Computed values

We ran r2SCAN meta-GGA on O$_{6}$Se$_{2}$Sn (space group No. 205) and found that its mean on site force constant (Sn) is 430 N/m, its mean on site force constant (Se) is 537 N/m and its mean on site force constant (O) is 251 N/m.
We ran r2SCAN meta-GGA on Mg$_{6}$NSi$_{2}$ (space group No. 225) and found that its plasma energy is 3.4 eV, its root mean square Fermi speed is 0.45 ×10⁶ m/s, its states of both spins at Fermi level is 0.36 per eV per atom, its electron phonon coupling lambda is 0.45, its transport electron phonon coupling is 0.45 and its phonon energy below which half of the transport coupling lies is 24 meV.
When Hf (space group No. 191) is calculated with PBEsol + SOC, the resistivity at 300 K (a) is 34 μΩ cm and the resistivity at 300 K (c) is 43 μΩ cm. As measured, Hf (hexagonal, P63/mmc) has a resistivity of 32 μΩ cm (single crystal, in the basal plane, 273 K) and a resistivity of 32.7 μΩ cm (single crystal, along c, 273 K).
When AsBBaS$_{4}$ (space group No. 62) (calculated at 300 K) is calculated with r2SCAN+rVV10, the cubic forces at classical thermal displacements percent of harmonic is 18, the four phonon percent of heat carrying phonons scattering is 14 and the tunnelling percent of conductivity is 8.
When MgO$_{4}$PtZn (space group No. 74) is calculated with r2SCAN meta-GGA, the electronic permittivity is 4.88, the ionic permittivity is 4.55, the refractive index is 2.21, the birefringence is 0.328, the reflectance below the gap is 0.142 and the electronic polarisability is 10.3 Å³ per formula unit.
When CaH$_{4}$Rb$_{2}$ (space group No. 139) is calculated with r2SCAN meta-GGA, the isochoric specific heat at 298 K is 0.563 J/(g K).
We ran r2SCAN+rVV10 on AgBiS$_{3}$Sn (space group No. 11) and found that its mean phonon frequency (Ag) is 77 cm-1, its mean phonon frequency (Bi) is 75 cm-1, its mean phonon frequency (Sn) is 69 cm-1 and its mean phonon frequency (S) is 189 cm-1.
When Ag$_{5}$B$_{2}$F$_{12}$ (space group No. 2) is calculated with r2SCAN and HSE06, the strongest infrared line is 1056 cm-1, the strongest infrared line's intensity is 1619 km/mol, the total infrared intensity is 5985 km/mol and the highest polar longitudinal frequency is 1112 cm-1.